Calculated properties

| Formula | Case | Functional | Remark | N-H bond length (charge state 0) [Å] | Harmonic N-H stretch wavenumber (charge state 0) [cm-1] | Anharmonic N-H stretch wavenumber (charge state 0) [cm-1] | Harmonic N-D stretch wavenumber (charge state 0) [cm-1] | Anharmonic N-D stretch wavenumber (charge state 0) [cm-1] |
|---|---|---|---|---|---|---|---|---|
| O vacancy with added NH near the interface of Al2O3 on GaN(0001) | a-Al2O3/GaN(0001) Ga-face, interface 1, 0.8 Å into the a-Al2O3 | r²SCAN | one site in one model; this method missed its lab check | 1.019 | 3451 | 3303 | 2521 | 2442 |
| V_O with NH added near the interface between amorphous HfO2 and monolayer WS2 | 1.1 Å deep in a-HfO2, measured from interface 1 | r2SCAN+rVV10 | one site in one model; this method missed its lab check | 1.014 | 3517 | 3364 | 2570 | 2488 |
| near-interface Ga dangling bond (3 × N back bonds) with NH2 added, Si3N4 on polar GaN faces | 0.6 Å inside GaN from interface 1, Si3N4/GaN on the (0001) Ga face | r²SCAN | one site in one model; its depth differs with its charge; this method missed its lab check | 1.015 | 3396 | 3195 | 2481 | 2374 |